PET-OMAD-S (machine-learned potential) predicts that BaPt2As2 in I4/mmm (remark: without LO-TO splitting) has a highest optical phonon frequency at Γ of 202 1/cm.
GGA-PBEsol predicts that Li5PTe in No. 123 has a hole effective mass (harmonic mean over directions) of 0.465 m_0, a Hill-averaged shear modulus G_H of 29.65 GPa, a VRH-averaged elastic modulus E of 69.43 GPa, a second-order elastic constant C11 of 88.06 GPa and a second-order elastic constant C12 of -6.32 GPa.
HSE predicts that BaPdAgCd in No. 160 has a formation enthalpy of -0.47 eV per atom.
GGA-PBEsol predicts that Zr2TiHfO8 in No. 21 has a calculated smallest valence-to-conduction band gap at the same k-point of 3.035 eV.
HISS gives Mg5NiO6 in No. 12 a magnetic moment of 0.17 μ_B/atom.
MACE-MPA-0 (machine-learned potential) gives Ni2ScGe2 in No. 139 a Hill-averaged shear modulus G_H of 39.75 GPa, a VRH-averaged elastic modulus E of 107.1 GPa, a second-order elastic constant C11 of 148.6 GPa, a second-order elastic constant C12 of 84.27 GPa, a second-order elastic constant C13 of 104.1 GPa and a second-order elastic constant C33 of 192.1 GPa.
MACE-MPA-0 (machine-learned potential) predicts that CeOBr in P4/nmm has a frequency of the lowest Γ-point optical mode (negative values denote imaginary frequencies) of 91.76 1/cm.
mBEEF predicts that Al2CO in No. 122 (remark: doubtful: it includes the strain energy of another functional's geometry) has a formation enthalpy of -1.47 eV per atom.
SevenNet-l3i5 (machine-learned potential) predicts that Ca2CuAuN in P4/mmm (remark: without LO-TO splitting) has a highest optical phonon frequency at Γ of 453 1/cm.
optB88-vdW gives Y2RuPdZn in No. 44 a density of states within about 0.2 eV of the Fermi energy of 0.552 states/eV per atom.
HSE gives La3Ti3Al2C2 in Fmmm a density of states within about 0.4 eV of the Fermi energy of 0.601 states/eV per atom, a Hill-averaged shear modulus G_H of 54.71 GPa, a VRH-averaged elastic modulus E of 136.5 GPa, an ω_max(Γ) of the simulation cell of 519.0 1/cm, a ν_VRH of 0.247 and a longitudinal wave velocity of the polycrystalline aggregate of 5.650 km s⁻¹.
LDA+U predicts that MgCaO2 in No. 166 has a static dielectric constant κ of 12.6.